{"formula": "NbSi2", "sg": "P6_222", "case": "randomly distributed substitutional Si on Nb sites, 5.8 per 100 lattice sites, or 17% of the Nb sites", "xc": "LDA on PBEsol geometries", "remark": "many defects may have changed form on relaxing", "density of states at the Fermi level [states/(eV atom)]": 0.33}
{"formula": "Cu", "sg": "Fm-3m", "case": "unsupported 0.51-nm-thick nanosheet with (110) faces, made, 4 atomic layers", "xc": "PBEsol on rescaled r2SCAN geometries", "density of states at the Fermi level [states/(eV atom)]": 0.354}
{"formula": "CoSi2", "sg": "Fm-3m", "case": "free-standing 1.04 nm diameter [100] nanowire, 36 atoms per repeat, as Co12Si24", "xc": "RPBE on rescaled r2SCAN geometries", "density of states at the Fermi level [states/(eV atom)]": 0.446}
{"formula": "W", "sg": "Im-3m", "case": "unsupported 0.45-nm-thick nanosheet with (110) faces, made, 2 atomic layers", "xc": "PBEsol + non-self-consistent spin-orbit coupling on rescaled r2SCAN geometries", "density of states at the Fermi level [states/(eV atom)]": 0.963}